DFT results

With DFT-r2SCAN, we obtain for cubic CoFe(1 1 0) (Pm-3m, cubic) (5.9 Å slab) a density of states within about 0.2 eV of the Fermi level of 0.596 states/eV per atom, a spin polarisation near the Fermi level of -47.70 %, a largest spin moment on one atom of 3.131 μB and an orbital moment of the most magnetic element of 0.056 μB.
With r2SCAN+rVV10, we obtain for substitutional Co on the Si site (CoSi) in hexagonal Hf5Si3 (P63/mcm, hexagonal) (sublattice concentration 1/12) a substitution energy of 2.22 eV.
With mBEEF, we obtain for D019 MoIr3(0001) (6.6 Å slab) a density of states within about 0.2 eV of the Fermi level of 0.624 states/eV per atom.
With rev-vdW-DF2, we obtain for monoclinic Cu3AgAu4O8 (Pm, monoclinic) a volume of 13.7 Å³/atom.
With optB88-vdW, we obtain for the (10-10) surface of Zr6CuTe2 (P-62m) (13.1 Å film) a work function of 3.82 eV.
Calculations on a slab model of the (100) surface of SrPd2P4 (thickness ≈ 10 Å, indices referred to the ordered cell) with DFT-PBEsol yield a lattice constant a of 5.604 Å, a lattice constant b of 6.883 Å, a mean distance to the nearest neighbour of 2.349 Å and a height between the outermost atoms of 10.12 Å.
With DFT-r2SCAN, we obtain for monoclinic Mg6S5Se(0 1 0) (C2/m, monoclinic) (16.6 Å slab) an ionization potential of 5.21 eV.
Calculations on substitutional Mo on the Ge site (MoGe) in chalcopyrite magnesium germanium phosphide (sublattice concentration 1/10) with DFT-r2SCAN yield a lattice constant a of 5.752 Å, a lattice constant c of 10.71 Å, a mean distance from the doped site to its 4 nearest neighbours of 2.311 Å and a change in volume per atom of 0.402 %.
Calculations on orthorhombic Ta3AlC (Cmcm, orthorhombic) with DFT (LDA) yield a density of states within about 0.4 eV of the Fermi level of 0.389 states/eV per atom.
Calculations on the (1 1 0) surface plane of tetragonal GaNbO4 (gallium niobate) (I41md, tetragonal) (7.0 Å slab) with r2SCAN+rVV10 yield an electron affinity of 4.74 eV.
Calculations on the neutral Ta self-interstitial (Ta_i) in rhombohedral TaBSe (R-3m, rhombohedral) (relative to the pure elements, supercell of 24 atoms) with r2SCAN+D3(BJ) yield a formation energy of 3.54 eV.
Calculations on substitutional Si on the Sb site (SiSb) (site 3 of 3) in orthorhombic Ga4AlSb5 (F222, orthorhombic) (sublattice concentration 1/15) with r2SCAN+SOC (remark: doubtful: it includes the strain energy of another functional's geometry) yield a substitution energy of 0.55 eV.
Calculations on the (110) surface of YSc4 (I4/mmm) (4.7 Å film) with HISS yield a density of states within about 0.2 eV of the Fermi level of 1.101 states/eV per atom.
Calculations on Pt substituting for Mg in MgGeAs2 (I-42d) (1 in 8) with DFT-HSE06 (remark: doubtful) yield a calculated widest gap near the Fermi level of 0.421 eV.
Calculations on a sheet of C3N2H4I (C2/m) (2 layers) with HSE06+D3 yield a calculated band gap of 3.70 eV.
Calculations on a neutral B-on-Ga antisite defect (BGa) (site 1 of 3) in trigonal GaBAs2 (P3m1, trigonal) (relative to the pure elements, supercell of 48 atoms) with DFT-PBEsol yield a formation energy of 0.42 eV.
Calculations on the (110) surface of Sc2ZrZn (P4/mmm) (4.5 Å film) with DFT-r2SCAN yield a density of states within about 0.2 eV of the Fermi level of 0.903 states/eV per atom.
Calculations on the (110) surface of V3Mo (Fm-3m) (6.4 Å film) with DFT-r2SCAN yield a work function of 4.84 eV.
With r2SCAN+D4, we obtain for orthorhombic LiHTe(1 1 0) (Pmc21, orthorhombic) (3.7 Å slab) an electron affinity of 1.81 eV.
Calculations on the (1 0 0) surface plane of tetragonal VGe2 (vanadium digermanide) (I4/mmm, tetragonal) (9.7 Å slab) with WC yield a density of states within about 0.2 eV of the Fermi level of 0.606 states/eV per atom.
With DFT-r2SCAN, we obtain for Ta substituting for Nb in NbRuCo4 (F-43m) (1 in 4) a density of states within about 0.4 eV of the Fermi level of 0.878 states/eV per atom, a spin polarisation near the Fermi level of -47.98 %, a net spin moment of the cell of 30.55 μB and a largest spin moment on one atom of 1.905 μB.
With DFT-r2SCAN, we obtain for tetragonal TaW6(1 0 1) (I4/mmm, tetragonal) (9.4 Å slab) a density of states within about 0.2 eV of the Fermi level of 0.811 states/eV per atom.
With DFT (LDA), we obtain for substitutional Te on the Br site (TeBr) (2-fold site) in rhombohedral KBr3 (potassium tribromide) (R-3m, rhombohedral) (sublattice concentration 1/24) a net spin moment of the cell of 1 μB and a largest spin moment on one atom of 0.904 μB.
With DFT-HSE06, we obtain for rhombohedral MgCd2Hg2Te5(11-20) (R3m, rhombohedral) (6.9 Å slab) a calculated band gap of 1.95 eV.
Calculations on tetragonal RuIr4(1 0 0) (I4/m, tetragonal) (12.1 Å slab) with DFT-PBEsol yield a density of states within about 0.2 eV of the Fermi level of 1.138 states/eV per atom.
With DFT (LDA), we obtain for orthorhombic ZrTaC2(0 1 0) (Pmmn, orthorhombic) (9.1 Å slab) (remark: doubtful: it includes the strain energy of another functional's geometry) a surface energy of 1.81 J/m2.
With DFT-r2SCAN, we obtain for a neutral Au-site vacancy (VAu) in orthorhombic Ba2PdAuAl4 (Amm2, orthorhombic) (supercell size: 32 atoms) a density of states within about 0.4 eV of the Fermi level of 0.488 states/eV per atom.
Calculations on substitutional Zr on the Ta site (ZrTa) in tetragonal HfTaAg (P4/nmm, tetragonal) (sublattice concentration 1/8) with MACE-MPA-0 (machine-learned potential) yield a substitution energy of 0.26 eV.
With r2SCAN+SOC, we obtain for substitutional S on the C site (SC) in α-yttrium dicarbide (S doping level: 6.25%) a density of states within about 0.4 eV of the Fermi level of 0.236 states/eV per atom.
Calculations on substitutional S on the Cl site (SCl) (3-fold site) in triclinic NaAgCl6 (P-1, triclinic) (sublattice concentration 1/24) with rVV10 (remark: doubtful: the result may have an error that comes from the set-up or the analysis) yield a calculated widest gap near the Fermi level of 0.371 eV.
Calculations on rhombohedral CaBi2S4 (R-3m, rhombohedral) with DFT-r2SCAN yield a hole mass (harmonic mean over directions) of 1.837 m_e.
Calculations on TaWMo2 (P4/mmm) with PBEsol+DMFT yield a calculated band gap of 0.00 eV.